First-principles data

ωB97M-V/SMD//B3LYP-D4 run on third transition state in the aqueous cleavage of the Si-O bond of Si(OSiH3)2(OH)-OSiH3 (a cluster model of SiO2) by water (helped by H2PO4⁻), 3 further explicit waters, etchant at 1 mol/L, associative path; at this point: H transfer finished: Wiberg bond order (WBO) of the silicon–oxygen bond to the leaving group = 0.41, intrinsic atomic orbital partial charge on the central silicon atom = 1.86 e, IAO atomic charge on the departing O atom = -0.90 e
ωB97M-V/SMD//B3LYP-D4 run on third transition state in the aqueous cleavage of the Si-O bond of SiF2-O in the ring SiF2O(SiH2O)4 (a cluster model of SiO2) by water (helped by H3PO4), 3 further explicit waters, etchant at 1 mol/L, associative path; at this point: Si-O breaks finished: Wiberg bond order (WBO) of the silicon–oxygen bond to the leaving group = 0.24, intrinsic atomic orbital partial charge on the central silicon atom = 2.00 e, IAO atomic charge on the departing O atom = -0.87 e
ωB97M-V/SMD//B3LYP-D4 run on first transition state in the aqueous cleavage of the Si-O bond of SiF3-OSi(OH)3 (a cluster model of SiO2) by water (helped by F⁻), 3 further explicit waters, etchant at 1 mol/L, associative path; at this point: Si-O forms and 2 H transfers finished: Wiberg bond order (WBO) of the silicon–oxygen bond to the leaving group = 0.79, intrinsic atomic orbital partial charge on the central silicon atom = 2.11 e, IAO atomic charge on the departing O atom = -1.02 e, WBI(Si–O, forming) = 0.12
ωB97M-V/SMD//B3LYP-D4 run on second transition state in the aqueous cleavage of the Si-O bond of Si(OH)2F-OSiH3 (a cluster model of SiO2) by water (helped by acetic acid), 3 further explicit waters, etchant at 1 mol/L, associative path; at this point: 2 H transfers finished: Wiberg bond order (WBO) of the silicon–oxygen bond to the leaving group = 0.68, intrinsic atomic orbital partial charge on the central silicon atom = 1.92 e, IAO atomic charge on the departing O atom = -1.02 e
ωB97M-V/SMD//B3LYP-D4 run on the third transition state in the aqueous cleavage of the Si-O bond of SiF3-OSi(OH)2F (a cluster model of SiO2) by F⁻, 3 further explicit waters, etchant at 1 mol/L, associative path; at this point: Si-O breaks and 2 H transfers finished: Wiberg bond order (WBO) of the silicon–oxygen bond to the leaving group = 0.41, intrinsic atomic orbital partial charge on the central silicon atom = 1.97 e, IAO atomic charge on the departing O atom = -0.94 e
ωB97M-V/SMD//B3LYP-D4 run on first intermediate in the aqueous cleavage of the Si-O bond of Si(OH)2F-OSiH3 (a cluster model of SiO2) by water (helped by F⁻), 3 further explicit waters, etchant at 1 mol/L, associative path; at this point: adduct finished: Wiberg bond order (WBO) of the silicon–oxygen bond to the leaving group = 0.66, intrinsic atomic orbital partial charge on the central silicon atom = 1.91 e, IAO atomic charge on the departing O atom = -1.03 e
ωB97M-V/SMD//B3LYP-D4 run on third transition state in the aqueous cleavage of the Si-O bond of SiH2(OSiH3)-OSiH3 (a cluster model of hydrogen silsesquioxane) by H3PO4, 3 further explicit waters, etchant at 1 mol/L, associative path; at this point: Si-O breaks finished: Wiberg bond order (WBO) of the silicon–oxygen bond to the leaving group = 0.17, intrinsic atomic orbital partial charge on the central silicon atom = 1.35 e, IAO atomic charge on the departing O atom = -0.88 e
ωB97M-V/SMD//B3LYP-D4 run on first transition state (TS1) for aqueous Si-O scission in the SiO2 model cluster Si(OH)3-OSiH3 by H3PO4 in the presence of H3O⁺, 3 further explicit waters, etchant at 1 mol/L, its parts already together, associative path; at this point: Si-O forms and 2 H transfers finished: Wiberg bond order (WBO) of the silicon–oxygen bond to the leaving group = 0.70, intrinsic atomic orbital partial charge on the central silicon atom = 1.89 e, IAO atomic charge on the departing O atom = -1.02 e, WBI(Si–O, forming) = 0.27
ωB97M-V/SMD//B3LYP-D4 run on intermediate in the aqueous cleavage of the Si-O bond of Si(OH)3-OB(OH)2 (a cluster model of borosilicate glass) by acid hydrolysis with H3O⁺, 3 further explicit waters, etchant at 1 mol/L, associative path; at this point: adduct finished: Wiberg bond order (WBO) of the silicon–oxygen bond to the leaving group = 0.32, intrinsic atomic orbital partial charge on the central silicon atom = 1.91 e, IAO atomic charge on the departing O atom = -0.70 e
ωB97M-V/SMD//B3LYP-D4 run on the third transition state in the aqueous cleavage of the Si-O bond of SiF3-OB(OH)2 (a cluster model of borosilicate glass) by F⁻, 3 further explicit waters, etchant at 1 mol/L, associative path; at this point: 3 H transfers finished: Wiberg bond order (WBO) of the silicon–oxygen bond to the leaving group = 0.46, intrinsic atomic orbital partial charge on the central silicon atom = 1.97 e, IAO atomic charge on the departing O atom = -0.83 e
ωB97M-V/SMD//B3LYP-D4 run on third intermediate in the aqueous cleavage of the Si-O bond of SiF3-OAs(OH)2 (a cluster model of arsenic-doped oxide) by F⁻, 3 further explicit waters, etchant at 1 mol/L, associative path; at this point: adduct finished: Wiberg bond order (WBO) of the silicon–oxygen bond to the leaving group = 0.36, intrinsic atomic orbital partial charge on the central silicon atom = 1.97 e, IAO atomic charge on the departing O atom = -0.77 e
ωB97M-V/SMD//B3LYP-D4 run on second intermediate in the aqueous cleavage of the Si-O bond of Si(OH)3-OH by water, 3 further explicit waters, in pure water, associative path; at this point: adduct finished: Wiberg bond order (WBO) of the silicon–oxygen bond to the leaving group = 0.61, intrinsic atomic orbital partial charge on the central silicon atom = 1.87 e, IAO atomic charge on the departing O atom = -0.86 e
ωB97M-V/SMD//B3LYP-D4 run on third transition state in the aqueous cleavage of the Si-O bond of Si(CH3)(OH)2-OSiH3 (a cluster model of a low-k organosilicate) by HF with H3PO4, 3 further explicit waters, etchant at 1 mol/L, its parts already together, associative path; at this point: Si-O breaks finished: Wiberg bond order (WBO) of the silicon–oxygen bond to the leaving group = 0.17, intrinsic atomic orbital partial charge on the central silicon atom = 1.86 e, IAO atomic charge on the departing O atom = -0.87 e
ωB97M-V/SMD//B3LYP-D4 run on second transition state in the aqueous cleavage of the Si-O bond of Si(OH)3-OSiH3 (a cluster model of SiO2) by HF2⁻ with NH4⁺, 3 further explicit waters, etchant at 1 mol/L, its parts already together, associative path; at this point: H transfer finished: Wiberg bond order (WBO) of the silicon–oxygen bond to the leaving group = 0.42, intrinsic atomic orbital partial charge on the central silicon atom = 1.91 e, IAO atomic charge on the departing O atom = -0.93 e
ωB97M-V/SMD//B3LYP-D4 run on the intermediate in the aqueous cleavage of the Si-O bond of Si(OSiH3)2(OH)-OSiH3 (a cluster model of SiO2) by water (helped by HF), 3 further explicit waters, etchant at 1 mol/L, associative path; at this point: adduct finished: Wiberg bond order (WBO) of the silicon–oxygen bond to the leaving group = 0.68, intrinsic atomic orbital partial charge on the central silicon atom = 1.88 e, IAO atomic charge on the departing O atom = -1.01 e
ωB97M-V/SMD//B3LYP-D4 run on the second transition state in the aqueous cleavage of the Si-O bond of Si(CH3)(OH)2-OSiH3 (a cluster model of a low-k organosilicate) by F⁻, 3 further explicit waters, etchant at 1 mol/L, associative path; at this point: Si-O breaks finished: Wiberg bond order (WBO) of the silicon–oxygen bond to the leaving group = 0.22, intrinsic atomic orbital partial charge on the central silicon atom = 1.84 e, IAO atomic charge on the departing O atom = -1.03 e
ωB97M-V/SMD//B3LYP-D4 run on the first transition state in the aqueous cleavage of the Si-O bond of Si(OH)3-OAl(OH)3⁻ (a cluster model of a silicate of Al) by water (helped by H3PO4), 3 further explicit waters, etchant at 1 mol/L, associative path; at this point: Si-O forms finished: Wiberg bond order (WBO) of the silicon–oxygen bond to the leaving group = 0.51, intrinsic atomic orbital partial charge on the central silicon atom = 1.90 e, IAO atomic charge on the departing O atom = -0.87 e, WBI(Si–O, forming) = 0.21
ωB97M-V/SMD//B3LYP-D4 run on the first transition state in the aqueous cleavage of the Si-O bond of Si(OSiH3)2(CH3)-OSiH3 (a cluster model of a low-k organosilicate) by NH2OH (by its O), 3 further explicit waters, etchant at 1 mol/L, associative path; at this point: Si-O forms finished: Wiberg bond order (WBO) of the silicon–oxygen bond to the leaving group = 0.63, intrinsic atomic orbital partial charge on the central silicon atom = 1.77 e, IAO atomic charge on the departing O atom = -1.01 e, WBI(Si–O, forming) = 0.19
ωB97M-V/SMD//B3LYP-D4 run on the second intermediate in the aqueous cleavage of the Si-O bond of Si(OH)3-OH by water (helped by H3PO4), 3 further explicit waters, etchant at 1 mol/L, associative path; at this point: adduct finished: Wiberg bond order (WBO) of the silicon–oxygen bond to the leaving group = 0.33, intrinsic atomic orbital partial charge on the central silicon atom = 1.89 e, IAO atomic charge on the departing O atom = -0.70 e
ωB97M-V/SMD//B3LYP-D4 run on first transition state in the aqueous cleavage of the Si-O bond of Si(OH)2F-OH by HF, 3 further explicit waters, etchant at 1 mol/L, associative path; at this point: Si-F forms and 2 H transfers finished: Wiberg bond order (WBO) of the silicon–oxygen bond to the leaving group = 0.71, intrinsic atomic orbital partial charge on the central silicon atom = 1.98 e, IAO atomic charge on the departing O atom = -0.89 e, WBI(Si–F, forming) = 0.18
ωB97M-V/SMD//B3LYP-D4 run on the second transition state in the aqueous cleavage of the Si-O bond of SiH(OSiH3)2-OSiH3 (a cluster model of hydrogen silsesquioxane) by H3PO4, 3 further explicit waters, etchant at 1 mol/L, associative path; at this point: Si-O breaks and H transfer finished: Wiberg bond order (WBO) of the silicon–oxygen bond to the leaving group = 0.42, intrinsic atomic orbital partial charge on the central silicon atom = 1.61 e, IAO atomic charge on the departing O atom = -0.92 e
ωB97M-V/SMD//B3LYP-D4 run on first transition state in the aqueous cleavage of the Si-O bond of Si((CH2)3NH2)(OH)2-OSiH3 (a cluster model of a low-k film or a silane's monolayer) by HF, 3 further explicit waters, etchant at 1 mol/L, associative path; at this point: Si-F forms finished: Wiberg bond order (WBO) of the silicon–oxygen bond to the leaving group = 0.63, intrinsic atomic orbital partial charge on the central silicon atom = 1.79 e, IAO atomic charge on the departing O atom = -1.03 e, WBI(Si–F, forming) = 0.21
ωB97M-V/SMD//B3LYP-D4 run on second intermediate in the aqueous cleavage of the Si-O bond of Si(NH2)3-OSiH3 (a cluster model of silicon oxynitride) by water, 3 further explicit waters, in pure water, associative path; at this point: adduct finished: Wiberg bond order (WBO) of the silicon–oxygen bond to the leaving group = 0.57, intrinsic atomic orbital partial charge on the central silicon atom = 1.77 e, IAO atomic charge on the departing O atom = -1.03 e
ωB97M-V/SMD//B3LYP-D4 run on intermediate in the aqueous cleavage of the Si-O bond of SiF-O at a corner of the cube Si8O12, whose other corners bear H (a cluster model of SiO2) by H3PO4, 3 further explicit waters, etchant at 1 mol/L, associative path; at this point: adduct finished: Wiberg bond order (WBO) of the silicon–oxygen bond to the leaving group = 0.67, intrinsic atomic orbital partial charge on the central silicon atom = 1.89 e, IAO atomic charge on the departing O atom = -0.99 e